DFT results

rev-vdW-DF2//r²SCAN+rVV10 run on β-Si3N4 (0001) surface with NH2 and NH densities of 6.0 and 6.0 nm⁻², respectively, reaction N-H* + WCl5 → N-WCl4* + HCl (first ligand exchange), A = 1.50 nm² per surface cell (remark: not checked against measurements; includes a rearrangement after desorption; other bonds change too) finished: desorption energy of the gaseous product = -0.68 eV
rev-vdW-DF2 run on H2O adsorbed on bare TiN(111), ending in Ti, coverage 1.08 per nm², reacted: split into OH (on Ti) and H (on Ti), 1 O-H bond opened (remark: the same calculation in r2SCAN+rVV10 missed its lab check; other products may be lower) finished: energy change on reactive adsorption of the gas-phase molecule (negative if exothermic) = -4.02 eV